1. rhombohedral In₇As₂Sb₅ in R3m, rhombohedral: PET-OMAD-S+D3(BJ) (machine-learned potential) K_0 48 GPa
2. orthorhombic K₃RbBr₄F₄ in Amm2, orthorhombic: DFT (PBEsol) ε_s 9
3. tetragonal Pt₂FeMg in P4/mmm, tetragonal, (001) plane strained biaxially by +0.5%: HSE06 hybrid DFT total magnetic moment per atom 1.0 μB per atom
4. cubic Ti₈CO in Fm3̄m, cubic: r2SCAN meta-GGA ρ 4.662 g/cm³, average distance from each atom to its closest neighbor 2.260 Å, lattice parameter a 8.366 Å, average distance between O and its 6 nearest neighbours 2.084 Å, average distance between C and its 6 nearest neighbours 2.099 Å
5. trigonal V₃TaSi₂C₂ in P3m1, trigonal: HSE06 hybrid DFT mean atomic volume 12 Å3/atom
6. cubic CsNaTe in F4̄3m, cubic: r2SCAN meta-GGA ρ 3.225 g/cm³, average distance from each atom to its closest neighbor 3.619 Å, lattice parameter a 8.358 Å, average nearest-neighbor distance at the 4-coordinate Cs site 3.619 Å
7. MgZnO2 in Pmmn, -0.75% biaxial strain in the (100) plane: DFT (PBEsol) mean atomic volume 9 Å3/atom
8. triclinic GaAuTe₂ in P1, triclinic, (001) plane strained biaxially by +1%: rVV10 (remark: doubtful: the gap is so narrow that the bands may be crossed or inverted) calculated band gap 0.1 eV
9. monoclinic Ag₂P₂O₇ in C2/m, monoclinic, [001]–[010] shear strain: +2.25%: HSE06 hybrid DFT calculated direct gap E_g,dir 0.722 eV, strain energy 0.816 meV/atom, tangential stress 0.894 GPa
10. chalcopyrite MgSiP2 in I-42d: r2SCAN meta-GGA E_form -0.5 eV per atom
11. ZrTi2O6 in Cm: DD-RSH-CAM calculated direct gap E_g,dir 5.925 eV
12. tetragonal MgCaCs₂I₂Br₄ in I4/mmm, tetragonal: HSE06 hybrid DFT calculated band gap 4.6 eV